## Hf2Pt2InSb (space group I-42d), (112) facet, terminated by 2 Hf over 2 Pt, from the bulk band edges
HSE06 results
EA: 2.6 eV

## bismuth scandium oxide (BiScO3) (space group R3c), oxygen self-interstitial
HSE06 results
trap level Et − Ev (0/−2): 1.72 eV
trap depth Ec − Et (0/−2): 2.57 eV

## Pt2TiS6 (space group C2/m)
HSE06 results
theoretical monolayer band gap: 1.60 eV

## ordered MgSnAs1.5P0.5 (space group C2), hydrogen interstitial
HSE06 results
trap level Et − Ev (+1/−1): 1.24 eV
trap depth Ec − Et (+1/−1): 0.24 eV

## Zn0.25Mg0.75Al2O4 (space group Fd-3m), random solid solution
r2SCAN results
E_form: -3.2 eV atom⁻¹

## BaMgO2 (space group P4/nmm), antisite barium on the magnesium sublattice
DD-RSH-CAM results
remark: further charges may be stable
trap level Et − Ev (+2/0): 1.55 eV
trap depth Ec − Et (+2/0): 4.12 eV

## sodium hydrogen fluoride (NaHF2) (space group Pnnm), (001) facet, terminated by NaHF2 over NaHF2, from the bulk band edges
r2SCAN results
ionization energy: 8.7 eV

## Cs2Ac2ZrSe6 (space group C2/m), fluorine substitutional on selenium, 8j site at (0.21, 0.15, 0.69)
r²SCAN+rVV10 with HSE06 band edges results
remark: further charges may be stable
trap level Et − Ev (+1/0): 2.32 eV
donor ionization energy (+1/0): 0.37 eV

## SrGa2O4 (space group P21), interstitial O
r²SCAN with HSE06 band edges results
trap level Et − Ev (−1/−2): 2.86 eV
trap depth Ec − Et (−1/−2): 1.95 eV

## 4H-carborundum (space group P63mc), defect pair of a magnesium substitutional on silicon and a sulfur substitutional on carbon
HSE06 results
trap level Et − Ev (+1/0): 0.38 eV
donor ionization energy (+1/0): 2.76 eV

## Mg2CdSeS2 (space group Cmc21), (100) facet, terminated by CdSe over MgS, from the bulk band edges
r²SCAN+rVV10 results
EA: 3.9 eV

## niobium monoarsenide (NbAs) (space group I41md), dilute La dopant
r2SCAN results
remark: it replaces Nb; with a chemical potential of -1.35 eV for the replaced atom
solution energy relative to the elemental solute: 0.39 eV

## BiAsO4 (space group P21/c), (011) surface, ending in O over O and BiAs, from the bulk band edges
r2SCAN results
ionization energy: 7.9 eV

## SrMg3TiN4 (space group I41/a), O on N's site, site 16f at 0.08 0.08 0.94
r²SCAN with HSE06 band edges results
remark: further charges may be stable
number of unpaired electrons per defect of charge +1: 0.00
number of unpaired electrons per defect of charge 0: 1

## SrAlGe (space group P-6m2), (0001) facet, terminated by AlGe over Sr and, on the other side, terminated by Sr over AlGe
r2SCAN results
average surface formation energy: 0.87 J/m^2
half the trace of the mean surface stress tensor (tensile positive): 1.1 N/m

## double perovskite Sr2InNbO6 (space group P21/c), tin substitutional on indium
r²SCAN with HSE06 band edges results
number of unpaired electrons per defect of charge +1: 0.00
number of unpaired electrons per defect of charge 0: 1
number of unpaired electrons per defect of charge -1: 0.00

## ordered AgGaTe0.5Se1.5 (space group C2), selenium vacancy, Wyckoff 4c, x = 0.25, y = 0.23, z = 0.29
r²SCAN+rVV10 with HSE06 band edges results
number of unpaired electrons per defect of charge +2: 0.00
number of unpaired electrons per defect of charge 0: 0.00
number of unpaired electrons per defect of charge -1: 1

## CsSrF3 (space group Pm-3m), (210) surface, ending in SrF2 over CsF, from the bulk band edges
r2SCAN results
EA: -0.2 eV

## ordered Ga0.875Al0.125P (space group F-43m), hydrogen interstitial
r²SCAN with HSE06 band edges results
trap level Et − Ev (+1/−1): 1.21 eV
trap depth Ec − Et (+1/−1): 1.06 eV

## Zr3Si (space group P42/n), (Si_Zr + Zr_Si) defect complex, charge: 0
r2SCAN results
formation energy of a close antisite pair: 2.98 eV

## CuMg2AlSe4 (space group I-42m), antisite magnesium on the aluminum sublattice, defect formation energy minimized over growth conditions
r²SCAN with HSE06 band edges results
remark: further charges may be stable
formation energy with the Fermi level at midgap: 0.21 eV

## Sc3VO6 (space group R-3), (10-11) facet, terminated by half a plane of V over O, from the bulk band edges
r²SCAN+U results
EA: 3.2 eV

## MgTa1.286Bi0.714O6 (space group P42/mnm), random solid solution
r2SCAN results
average Ta–O nearest-neighbor distance: 1.99 angstrom
average Bi–O nearest-neighbor distance: 2.09 angstrom

## C10H12MnN2O6 (space group C2/c), (010) surface, ending in 2 H (out of O2H2) over 2 O (out of O2H2) and 2 H
r²SCAN+rVV10 results
energy of occupied surface states above the valence band maximum: 0.22 eV
mean tensile surface stress (τ11 + τ22)/2: -0.2 N/m